DFT results

HSE gives the (001) surface of B2AsP (space group P-4m2) (ending in half a plane of As over B, from the bulk band edges) an electron affinity of 3.94 eV.